Calculated properties

Task: estimate the LDA result for orthorhombic SrLuCuS3 in Cmcm (remark: doubtful: it includes the strain energy of another functional's geometry).
Answer: formation energy -1.81 eV/atom

Q: What does PET-MAD-S 1.6 (machine-learned potential) give for trigonal ordered Ga0.25Al0.75N in P3m1 (ε_biax = -1.5% in the (0001) plane)?
A: The energy relative to the unstrained cell is 6.860 meV/atom and the mean in-plane stress, positive in tension is -7.055 GPa.

Task: estimate the PBEsol result for TaW in Cmmm (-3% uniaxial strain along [010]).
Answer: density of states within about 0.2 eV of the Fermi level 0.716 states/eV per atom, mean Fermi velocity 6.637 10⁵ m/s, energy relative to the unstrained cell 10.40 meV/atom and uniaxial stress, positive in tension -6.811 GPa

Q: What does r2SCAN give for rhombohedral NbMoN2 in R-3m?
A: The formation energy is -0.60 eV/atom.

Q: What does PBEsol give for tetragonal ordered GeZr0.5Ti0.5O3 in I4mm?
A: The volume is 13.2 Å³/atom.

Q: What does LDA give for tetragonal In in I4_1/amd?
A: The density of states within about 0.2 eV of the Fermi level is 0.514 states/eV per atom and the mean Fermi velocity is 13.41 10⁵ m/s.

Task: estimate the r2SCAN result for orthorhombic ordered Ta0.5Nb1.5CN in Pmm2 (ε_biax = +1.5% in the (001) plane).
Answer: longest distance from Nb to its first shell of neighbours 2.282 Å and strain normal to the (001) plane -0.811 %

Task: estimate the PBEsol result for HgPtF6 in R-3m (remark: doubtful).
Answer: hole mass (harmonic mean over directions) 4.029 m_e

Task: estimate the PBEsol result for zincblende MnN (ε_biax = +2% in the (110) plane).
Answer: density of states within about 0.2 eV of the Fermi level 0.690 states/eV per atom, mean Fermi velocity 1.629 10⁵ m/s, energy relative to the unstrained cell 3.529 meV/atom and mean in-plane stress, positive in tension 2.559 GPa

Task: estimate the PBE result for hexagonal Pb2Hf2P3Cl3 in P-6m2 (remark: without LO-TO splitting).
Answer: highest zone-center phonon frequency 309 cm-1

Q: What does MACE-MPA-0 (machine-learned potential) give for W4Mo3 in C2/m?
A: The volume is 15.9 Å³/atom.

Q: What does PBE give for orthorhombic ZrTaC2 in Pmm2?
A: The density of states within about 0.2 eV of the Fermi level is 0.671 states/eV per atom and the mean Fermi velocity is 3.075 10⁵ m/s.